{"formula": "a-InGaZnO₄ (cooling rate 3 K/ps)", "case": "H atom (neighbours In at 1.81 Å (which has 4 O), Zn at 1.85 Å (4 O); nearest O at 2.48 and 2.63 Å) at an O vacancy holding two H (charge 0; as two H on metals; the missing O was bonded to 3 Ga; nearest metals Ga at 1.6 Å, Ga at 2.1 Å, Ga at 2.8 Å, Ga at 2.9 Å and Zn at 3.3 Å)", "xc": "LAK on r²SCAN geometries", "remark": "such values missed their lab check, which had only other elements; a learned potential made the glass; includes a lasting rearrangement of the glass", "quadrupole coupling C_Q of ²H [MHz]": 0.067, "field-gradient asymmetry η": 0.03}
{"formula": "amorphous mixed oxide of indium, gallium and zinc in the atomic proportions 3:1:2", "case": "O atom (bonded to 3 In and 1 Zn at 1.91 to 2.27 Å), defect-free, quenched sample 2", "xc": "HSE06 on r²SCAN geometries", "remark": "such values missed their lab check; a learned potential made the glass", "quadrupole coupling C_Q of ¹⁷O [MHz]": 2.51}